Computed values

Task: estimate the r2SCAN+rVV10 result for orthorhombic Pd₂B(101) on a tetragonal SnO(001) substrate.
Answer: minimum interfacial distance 2.64 Å and interface dipole (ID) 1.24 eV

Task: estimate the r2SCAN with HSE06 band edges result for AuPb₃ in contact with ZnO(0001̄) (remark: this method failed its lab check).
Answer: electron injection barrier 0.82 eV and hole injection barrier 1.68 eV

Task: estimate the r2SCAN+rVV10 with HSE06 band edges result for an α-MoGe₂(001)/cubic HfO₂(111) Schottky contact (remark: this method failed a lab check: a barrier's change between two metals on one substrate).
Answer: electron injection barrier 1.73 eV and hole injection barrier 3.70 eV

Q: What does DFT-r2SCAN give for TiCr₂ in contact with GaP(001)?
A: The interfacial energy γ is -0.02 J/m².

Q: What does r2SCAN+rVV10 give for bilayer TaNiTe5 (remark: this method failed a lab check: work of separation)?
A: The interlayer separation energy is 0.35 J/m².

Q: What does DFT-HSE06 give for tetragonal AlInP₂(112) [zincblende (110)] grown on tetragonal Ga₂AsP(100) [zincblende (110)], fit 3 (remark: not checked against measurements)?
A: The VBO (film − the substrate) is -0.39 eV and the CBO (film − the substrate) is 0.03 eV.

Q: What does r2SCAN+rVV10 give for cubic LaPb₃(100) on a cubic AgCl(100) substrate?
A: The minimum interfacial distance is 2.79 Å and the interface dipole (ID) is -0.87 eV.

Q: What does r2SCAN+rVV10 give for Pb(111) on TiC(001) (rock salt structure)?
A: The work of separation (WoS) is 1.06 J/m², the work of adhesion (capped at twice the metal surface energy) is 0.93 J/m², the contact angle is 0 degrees and the equilibrium interface separation deq is 2.53 Å.

Task: estimate the r2SCAN+rVV10 with HSE06 band edges result for cubic ZnSe(100) grown on zinc-blende AlSb(110).
Answer: VBO (film − the substrate) -1.04 eV and CBO (film − the substrate) -0.25 eV

Task: estimate the r2SCAN with HSE06 band edges result for an Al₃Pt electrode on a-SiO₂ (remark: a learned potential made the glass; doubtful).
Answer: hole injection barrier 5.13 eV

Q: What does r2SCAN+rVV10 give for a stack of two Nb₂Te₆I monolayers?
A: The normal traction–separation stiffness is 45.3 GPa/nm, the tangential interface stiffness (Kt) is 15.2 GPa/nm and the spacing between the closest atomic planes of the two layers is 1.623 Å.

Q: What does r2SCAN with HSE06 band edges give for Gd₃Si₅ in contact with Ga₂AsSb(110) (remark: this method failed a lab check: a barrier's change between two contacts on one III–V crystal; this method failed a lab check: a barrier's change between two nitrides or other such compounds on Si or Ge; 4f levels left out)?
A: The electron injection barrier is 0.35 eV and the hole injection barrier is 0.07 eV.